formula  case  theory  result
the gas-phase reaction InMe2(NHMe) → InHMe2 + HN=CH2  -  PBE0-D3(BJ)  imaginary frequency of the transition state (absolute value) 634 cm-1; interatomic distance between carbon and hydrogen in the transition state, for the bond that breaks 1.743 Å; interatomic distance between indium and nitrogen in the transition state, for the bond that breaks 2.328 Å; interatomic distance between indium and hydrogen in the transition state, for the bond that forms 1.893 Å
gas-phase reaction BCl3 + HF → BFCl2 + HCl  -  PBE0-D3(BJ)  imaginary frequency of the transition state (absolute value) 892 cm-1; interatomic distance between fluorine and hydrogen in the transition state, for the bond that breaks 1.156 Å; interatomic distance between boron and chlorine in the transition state, for the bond that breaks 2.020 Å; interatomic distance between chlorine and hydrogen in the transition state, for the bond that forms 1.557 Å; interatomic distance between boron and fluorine in the transition state, for the bond that forms 1.538 Å
the gas-phase reaction AlH2(Me-amd) → AlH(CH3NC(CH2)NCH3) + H2  Me-amd: N,N'-dimethylacetamidinate  PBE0-D3(BJ)  imaginary frequency of the transition state (magnitude) 586 cm-1; C-H separation at the saddle point for the dissociating bond 1.69 Å; Al-H separation at the saddle point for the dissociating bond 1.954 Å; dTS(H–H) of the forming bond 0.934 Å
gas-phase reaction InMe2(NHtBu) → InMe2(NH2) + Me2C=CH2  -  PBE0-D3(BJ)  imaginary frequency of the transition state (absolute value) 1303 cm-1; interatomic distance between carbon and hydrogen in the transition state, for the bond that breaks 1.643 Å; interatomic distance between nitrogen and carbon in the transition state, for the bond that breaks 1.545 Å; interatomic distance between nitrogen and hydrogen in the transition state, for the bond that forms 1.167 Å
gas-phase reaction Ru(EtCp)2 + NH3 → Ru(EtCp)(NH2) + EtCpH  -  PBE0-D3(BJ)  imaginary frequency of the transition state (absolute value) 918 cm-1; interatomic distance between nitrogen and hydrogen in the transition state, for the bond that breaks 1.475 Å; interatomic distance between ruthenium and carbon in the transition state, for the bond that breaks 2.960 Å; interatomic distance between carbon and hydrogen in the transition state, for the bond that forms 1.248 Å; interatomic distance between ruthenium and nitrogen in the transition state, for the bond that forms 2.074 Å
the gas-phase reaction AuMe3(PMe3) + HF → AuMe2F(PMe3) + CH4  -  PBE0-D3(BJ)  imaginary frequency of the transition state (absolute value) 351 cm-1; interatomic distance between fluorine and hydrogen in the transition state, for the bond that breaks 1.443 Å; interatomic distance between gold and carbon in the transition state, for the bond that breaks 2.408 Å; interatomic distance between carbon and hydrogen in the transition state, for the bond that forms 1.222 Å; interatomic distance between gold and fluorine in the transition state, for the bond that forms 2.683 Å
gas-phase reaction Sc(Me-amd)3 → Sc(CH3NC(CH2)NCH3)(Me-amd) + HMe-amd  HMe-amd: N,N'-dimethylacetamidine, Me-amd: N,N'-dimethylacetamidinate  PBE0-D3(BJ)  imaginary frequency of the transition state (magnitude) 578 cm-1; C-H separation at the saddle point for the dissociating bond 1.663 Å; Sc-N separation at the saddle point for the dissociating bond 2.587 Å; N-H separation at the saddle point for the nascent bond 1.167 Å
gas-phase reaction AsCl3 + NH3 → AsCl2(NH2) + HCl  -  PBE0-D3(BJ)  imaginary frequency of the transition state (absolute value) 577 cm-1; interatomic distance between nitrogen and hydrogen in the transition state, for the bond that breaks 1.309 Å; interatomic distance between arsenic and chlorine in the transition state, for the bond that breaks 3.121 Å; interatomic distance between chlorine and hydrogen in the transition state, for the bond that forms 1.520 Å; interatomic distance between arsenic and nitrogen in the transition state, for the bond that forms 1.914 Å
gas-phase reaction Ta(NtBu)(NMe2)3 + HF → Ta(NtBu)F(NMe2)2 + HNMe2  -  PBE0-D3(BJ)  imaginary frequency of the transition state (absolute value) 192 cm-1; interatomic distance between fluorine and hydrogen in the transition state, for the bond that breaks 1.071 Å; interatomic distance between tantalum and nitrogen in the transition state, for the bond that breaks 2.122 Å; interatomic distance between nitrogen and hydrogen in the transition state, for the bond that forms 1.364 Å; interatomic distance between tantalum and fluorine in the transition state, for the bond that forms 2.716 Å
gas-phase reaction SiF3(OMe) → SiHF3 + HCHO  -  PBE0-D3(BJ)  imaginary frequency of the transition state (absolute value) 488 cm-1; interatomic distance between carbon and hydrogen in the transition state, for the bond that breaks 1.622 Å; interatomic distance between silicon and oxygen in the transition state, for the bond that breaks 2.020 Å; interatomic distance between silicon and hydrogen in the transition state, for the bond that forms 1.555 Å
the gas-phase reaction Cu(OtBu) → Cu(OH) + Me2C=CH2  -  PBE0-D3(BJ)  imaginary frequency of the transition state (absolute value) 1634 cm-1; interatomic distance between carbon and hydrogen in the transition state, for the bond that breaks 1.569 Å; interatomic distance between oxygen and carbon in the transition state, for the bond that breaks 1.544 Å; interatomic distance between oxygen and hydrogen in the transition state, for the bond that forms 1.110 Å
gas-phase reaction Cu(NEt2) → CuH + EtN=CHMe  -  PBE0-D3(BJ)  imaginary frequency of the transition state (absolute value) 975 cm-1; interatomic distance between carbon and hydrogen in the transition state, for the bond that breaks 1.505 Å; interatomic distance between copper and nitrogen in the transition state, for the bond that breaks 1.970 Å; interatomic distance between copper and hydrogen in the transition state, for the bond that forms 1.631 Å